Computed values

- aluminum nitride, Co substitutional on Al ($\mathrm{Co_{Al}}$), charge 0, spin 2, about Cs symmetry, nucleus: N with 3 Al at 1.88 Å and 1 Co at 1.96 Å, 1.96 Å from the atom with the most spin: DFT-HSE06 isotropic ¹⁴N hyperfine coupling a 5.96 MHz, axial ¹⁴N hyperfine coupling b (A∥ = a + 2b) 1.57 MHz, quadrupole coupling eQVzz/h of ¹⁴N 0.76 MHz, field-gradient asymmetry η 0.52, net spin on the atom (in its Voronoi cell) 0.185 electrons, net s spin on the atom (in its PAW sphere) 0.010 electrons
- c-boron nitride, O–C complex ($\mathrm{O_{N}}$–$\mathrm{C_{N}}$), charge +1, spin 1/2, about C1 symmetry, nucleus: N with 4 B at 1.56 to 1.59 Å, 2.5 Å from the atom with the most spin: DFT-HSE06 isotropic ¹⁴N hyperfine coupling a 7.60 MHz, axial ¹⁴N hyperfine coupling b (A∥ = a + 2b) 4.01 MHz, quadrupole coupling eQVzz/h of ¹⁴N 0.49 MHz, field-gradient asymmetry η 0.23, net spin on the atom (in its Voronoi cell) 0.063 electrons, net s spin on the atom (in its PAW sphere) 0.004 electrons